Formula  Space group  System  Method  Remark  Result
Mo6PtNi  P4/mmm, No. 123  neutral Mo_Pt center, 32-atom cell  PBEsol  -  average DOS within approximately ±0.4 eV of the Fermi level 0.916 states/eV per atom
VGa3  I4/mmm  -  vdW-DF3-opt2  -  average DOS within approximately ±0.4 eV of the Fermi level 0.339 states/eV per atom
LaIrAl6  P4/mmm  Y substituting for La, 1 in 4  HISS  -  average DOS within approximately ±0.4 eV of the Fermi level 0.252 states/eV per atom
PtAu15  P-6m2, No. 187  neutral N_i center, 32-atom cell  HSE06  -  average DOS within approximately ±0.4 eV of the Fermi level 0.292 states/eV per atom
ordered Ru5Si0.5Ge0.5  C2/m, No. 12  -  r2SCAN  -  average DOS within approximately ±0.4 eV of the Fermi level 1.016 states/eV per atom; excess enthalpy over a mechanical mixture of Cmmm Ru5Ge and Cmmm Ru5Si 1.705 meV/atom
MgCo2BiO6  R3, No. 146  -  PBEsol  -  average DOS within approximately ±0.4 eV of the Fermi level 0.432 states/eV per atom
TaWSSe3  P3m1, No. 156  Bi_W center (next to 6 Se), 1 in 6  optB88-vdW  -  average DOS within approximately ±0.4 eV of the Fermi level 0.453 states/eV per atom
Mg2Pd3Sn2  R3m, No. 160  -  SG4  -  average DOS within approximately ±0.4 eV of the Fermi level 0.380 states/eV per atom
ordered Sr0.5Ca0.5Ga2  F-43m, No. 216  neutral Va_Sr center, 48-atom cell  PBEsol+D3(BJ)  doubtful  average DOS within approximately ±0.4 eV of the Fermi level 0.550 states/eV per atom
Sc2PdCu  Fm-3m, No. 225  -  PBEsol  -  average DOS within approximately ±0.4 eV of the Fermi level 0.750 states/eV per atom
LaPd6Cu6  C2/m, No. 12  neutral Va_Cu center (site 2 of 2), 26-atom cell  r2SCAN  -  average DOS within approximately ±0.4 eV of the Fermi level 0.311 states/eV per atom
PtNi2Ga  I-4m2, No. 119  -  HSE06  -  average DOS within approximately ±0.4 eV of the Fermi level 0.739 states/eV per atom
TiPt5P  P4/mmm, No. 123  -  revTPSS  -  average DOS within approximately ±0.4 eV of the Fermi level 0.620 states/eV per atom
CoCu2Al4  C2/m, No. 12  -  PBEsol  -  average DOS within approximately ±0.4 eV of the Fermi level 0.554 states/eV per atom
Ni2In2Bi  P3m1, No. 156  Si_Bi center, 1 in 6  PBEsol  -  average DOS within approximately ±0.4 eV of the Fermi level 0.460 states/eV per atom
ScCo2Al  Pm-3m, No. 221  -  HSE12s  -  average DOS within approximately ±0.4 eV of the Fermi level 0.244 states/eV per atom
Sr2SiGeS6  Fm-3m, No. 225  -  WC  -  average DOS within approximately ±0.4 eV of the Fermi level 0.469 states/eV per atom
Au9AgIn2  P4/mmm, No. 123  neutral Va_Au center (site 4 of 4), 24-atom cell  LDA  -  average DOS within approximately ±0.4 eV of the Fermi level 0.319 states/eV per atom
Hf2Zr2S7Te  Pm, No. 6  -  BEEF-vdW  -  average DOS within approximately ±0.4 eV of the Fermi level 0.159 states/eV per atom
Ti3AuC  Pm-3m, No. 221  -  HSE06  -  average DOS within approximately ±0.4 eV of the Fermi level 0.311 states/eV per atom
CaSc2Zn9  C2/m  Au substituting for Zn (site 2 of 3), 1 in 27  r2SCAN  -  average DOS within approximately ±0.4 eV of the Fermi level 0.537 states/eV per atom
Nb24Al27Co  R-3m, No. 166  -  HSE06  -  average DOS within approximately ±0.4 eV of the Fermi level 0.445 states/eV per atom
La4CoSnBi  P21/m  neutral Co-on-Sn antisite, 28-atom cell  r2SCAN+rVV10  -  average DOS within approximately ±0.4 eV of the Fermi level 0.620 states/eV per atom
SrZn3Ga2  P6/mmm, No. 191  neutral Zn_Ga center, 36-atom cell  optPBE-vdW  -  average DOS within approximately ±0.4 eV of the Fermi level 0.336 states/eV per atom